First-principles data

Crystal & Symmetry & Case & Method & Remark & Result \\
\hline
TaPt2 & Cmcm & r2SCAN structure, axes c < b < a & r2SCAN + Boltzmann transport with a constant mean free path & this method missed its lab check & normal Hall coefficient at 295 K (low field along a, negative for n-type conduction) 2.48 ×10⁻¹⁰ m³/C; low-field ordinary Hall constant at 295 K for a field applied along the b direction (positive if hole-like) 0.136 ×10⁻¹⁰ m³/C; ordinary Hall resistivity per unit field ρH/B at 295 K for weak B along c (negative for electron-like conduction) 1.17 ×10⁻¹⁰ m³/C; direction-averaged ordinary low-field Hall coefficient RH at 295 K (negative for electrons) 1.26 ×10⁻¹⁰ m³/C \\
TaH2 & Fm-3m, #225 & r2SCAN structure & r2SCAN + Boltzmann transport with a constant relaxation time & this method missed its lab check on Hall coefficients for a constant mean free path & ordinary RH (295 K, B → 0) -1.63 ×10⁻¹⁰ m³/C \\
Sr2LiGe3 & Fddd, #70 & r2SCAN structure, axes a < b < c & r2SCAN + Boltzmann transport with a constant relaxation time & this method missed its lab check on Hall coefficients for a constant mean free path; its Fermi surface is small, so slight doping could change this greatly; so anisotropic that a polycrystal's value can lie far from the mean & normal Hall coefficient at 295 K (low field along a, negative for n-type conduction) 114 ×10⁻¹⁰ m³/C; low-field ordinary Hall constant at 295 K for a field applied along the b direction (positive if hole-like) 83.1 ×10⁻¹⁰ m³/C; ordinary Hall resistivity per unit field ρH/B at 295 K for weak B along c (negative for electron-like conduction) -134 ×10⁻¹⁰ m³/C; direction-averaged ordinary low-field Hall coefficient RH at 295 K (negative for electrons) 21.3 ×10⁻¹⁰ m³/C \\
RhSc3C4 & Immm, #71 & r2SCAN structure, axes a < b < c & LAK + Boltzmann transport with a constant relaxation time & the same calculation in r2SCAN missed its lab check on Hall coefficients for a constant mean free path; the lattice has imaginary phonons at 295 K in one or more functionals; a component's sign depends on the scattering that is assumed; so anisotropic that a polycrystal's value can lie far from the mean & normal Hall coefficient at 295 K (low field along a, negative for n-type conduction) 0.302 ×10⁻¹⁰ m³/C; low-field ordinary Hall constant at 295 K for a field applied along the b direction (positive if hole-like) 5.47 ×10⁻¹⁰ m³/C; ordinary Hall resistivity per unit field ρH/B at 295 K for weak B along c (negative for electron-like conduction) 3.15 ×10⁻¹⁰ m³/C; direction-averaged ordinary low-field Hall coefficient RH at 295 K (negative for electrons) 2.98 ×10⁻¹⁰ m³/C \\
Pt3Ca5 & I4/mcm, #140 & r2SCAN structure & LAK + Boltzmann transport with a constant relaxation time & the same calculation in r2SCAN missed its lab check on Hall coefficients for a constant mean free path & normal Hall coefficient at 295 K (low field along a, negative for n-type conduction) 3.33 ×10⁻¹⁰ m³/C; ordinary Hall resistivity per unit field ρH/B at 295 K for weak B along c (negative for electron-like conduction) 2.93 ×10⁻¹⁰ m³/C; direction-averaged ordinary low-field Hall coefficient RH at 295 K (negative for electrons) 3.20 ×10⁻¹⁰ m³/C \\
PbTa3S6 & P63/mcm & r2SCAN structure & r2SCAN+SOC + Boltzmann transport with a constant mean free path & the same calculation in r2SCAN missed its lab check; so anisotropic that a polycrystal's value can lie far from the mean & normal Hall coefficient at 295 K (low field along a, negative for n-type conduction) 9.72 ×10⁻¹⁰ m³/C; ordinary Hall resistivity per unit field ρH/B at 295 K for weak B along c (negative for electron-like conduction) 16.7 ×10⁻¹⁰ m³/C; direction-averaged ordinary low-field Hall coefficient RH at 295 K (negative for electrons) 12.1 ×10⁻¹⁰ m³/C \\
CoTe2 & P-3m1, #164 & - & RPBE + Boltzmann transport with electron-phonon scattering & the same calculation in r2SCAN missed its lab check on Hall coefficients for a constant mean free path; without dispersion, so weakly bound layers or chains may lie too far apart; so anisotropic that a polycrystal's value can lie far from the mean & normal Hall coefficient at 295 K (low field along a, negative for n-type conduction) 1.50 ×10⁻¹⁰ m³/C; ordinary Hall resistivity per unit field ρH/B at 295 K for weak B along c (negative for electron-like conduction) 0.456 ×10⁻¹⁰ m³/C; direction-averaged ordinary low-field Hall coefficient RH at 295 K (negative for electrons) 1.15 ×10⁻¹⁰ m³/C; Hall mobility μH limited by electron-phonon scattering (T = 295 K, from orientationally averaged quantities) 3.0 cm2/V·s \\
LiAuSn & P63/mmc & r2SCAN structure & PBEsol + Boltzmann transport with a constant mean free path & the same calculation in r2SCAN missed its lab check & normal Hall coefficient at 295 K (low field along a, negative for n-type conduction) 1.04 ×10⁻¹⁰ m³/C; ordinary Hall resistivity per unit field ρH/B at 295 K for weak B along c (negative for electron-like conduction) 3.11 ×10⁻¹⁰ m³/C; direction-averaged ordinary low-field Hall coefficient RH at 295 K (negative for electrons) 1.73 ×10⁻¹⁰ m³/C \\
Ga8Rh3Y3 & Immm, #71 & r2SCAN structure, axes a < b < c & r2SCAN + Boltzmann transport with a constant relaxation time & this method missed its lab check on Hall coefficients for a constant mean free path; the mean Hall coefficient's sign depends on the scattering that is assumed & normal Hall coefficient at 295 K (low field along a, negative for n-type conduction) -6.86 ×10⁻¹⁰ m³/C; low-field ordinary Hall constant at 295 K for a field applied along the b direction (positive if hole-like) -1.17 ×10⁻¹⁰ m³/C; ordinary Hall resistivity per unit field ρH/B at 295 K for weak B along c (negative for electron-like conduction) 0.570 ×10⁻¹⁰ m³/C; direction-averaged ordinary low-field Hall coefficient RH at 295 K (negative for electrons) -2.49 ×10⁻¹⁰ m³/C \\
YMgTl & P-62m & r2SCAN structure & HSE06 + Boltzmann transport with a constant relaxation time & the same calculation in r2SCAN missed its lab check on Hall coefficients for a constant mean free path; the mean Hall coefficient's sign depends on the scattering that is assumed; so anisotropic that a polycrystal's value can lie far from the mean & normal Hall coefficient at 295 K (low field along a, negative for n-type conduction) -34.3 ×10⁻¹⁰ m³/C; ordinary Hall resistivity per unit field ρH/B at 295 K for weak B along c (negative for electron-like conduction) 274 ×10⁻¹⁰ m³/C; direction-averaged ordinary low-field Hall coefficient RH at 295 K (negative for electrons) 68.3 ×10⁻¹⁰ m³/C \\
Rh3LuB2 & P6/mmm, #191 & r2SCAN structure & r2SCAN+SOC + Boltzmann transport with a constant mean free path & the same calculation in r2SCAN missed its lab check; may not be converged; so anisotropic that a polycrystal's value can lie far from the mean & normal Hall coefficient at 295 K (low field along a, negative for n-type conduction) 1.75 ×10⁻¹⁰ m³/C; ordinary Hall resistivity per unit field ρH/B at 295 K for weak B along c (negative for electron-like conduction) 0.793 ×10⁻¹⁰ m³/C; direction-averaged ordinary low-field Hall coefficient RH at 295 K (negative for electrons) 1.43 ×10⁻¹⁰ m³/C \\
CoReB & Pnma, #62 & r2SCAN structure, axes b < a < c & HSE06 + Boltzmann transport with a constant mean free path & the same calculation in r2SCAN missed its lab check; a component's sign depends on the scattering that is assumed; so anisotropic that a polycrystal's value can lie far from the mean & normal Hall coefficient at 295 K (low field along a, negative for n-type conduction) -1.88 ×10⁻¹⁰ m³/C; low-field ordinary Hall constant at 295 K for a field applied along the b direction (positive if hole-like) -4.25 ×10⁻¹⁰ m³/C; ordinary Hall resistivity per unit field ρH/B at 295 K for weak B along c (negative for electron-like conduction) 3.36 ×10⁻¹⁰ m³/C; direction-averaged ordinary low-field Hall coefficient RH at 295 K (negative for electrons) -0.920 ×10⁻¹⁰ m³/C \\
In8RhLa2 & P4/mmm, #123 & r2SCAN structure & LAK + Boltzmann transport with a constant relaxation time & the same calculation in r2SCAN missed its lab check on Hall coefficients for a constant mean free path; so anisotropic that a polycrystal's value can lie far from the mean & normal Hall coefficient at 295 K (low field along a, negative for n-type conduction) -2.55 ×10⁻¹⁰ m³/C; ordinary Hall resistivity per unit field ρH/B at 295 K for weak B along c (negative for electron-like conduction) -4.69 ×10⁻¹⁰ m³/C; direction-averaged ordinary low-field Hall coefficient RH at 295 K (negative for electrons) -3.26 ×10⁻¹⁰ m³/C \\
ZnLi2Ge & P6_3/mmc, #194 & r2SCAN structure & HSE06 + Boltzmann transport with a constant mean free path & the same calculation in r2SCAN missed its lab check; so anisotropic that a polycrystal's value can lie far from the mean & normal Hall coefficient at 295 K (low field along a, negative for n-type conduction) -27.4 ×10⁻¹⁰ m³/C; ordinary Hall resistivity per unit field ρH/B at 295 K for weak B along c (negative for electron-like conduction) 35.7 ×10⁻¹⁰ m³/C; direction-averaged ordinary low-field Hall coefficient RH at 295 K (negative for electrons) -6.33 ×10⁻¹⁰ m³/C \\
D024 HfPt3 & P63/mmc & r2SCAN structure & PBEsol + Boltzmann transport with a constant relaxation time & the same calculation in r2SCAN missed its lab check on Hall coefficients for a constant mean free path; a component's sign depends on the scattering that is assumed & normal Hall coefficient at 295 K (low field along a, negative for n-type conduction) 31.5 ×10⁻¹⁰ m³/C; ordinary Hall resistivity per unit field ρH/B at 295 K for weak B along c (negative for electron-like conduction) 103 ×10⁻¹⁰ m³/C; direction-averaged ordinary low-field Hall coefficient RH at 295 K (negative for electrons) 55.5 ×10⁻¹⁰ m³/C \\
B2 GaRh & - & r2SCAN structure & r2SCAN + Boltzmann transport with a constant mean free path & this method missed its lab check; the mean Hall coefficient's sign depends on the scattering that is assumed & ordinary RH (295 K, B → 0) -2.21 ×10⁻¹⁰ m³/C \\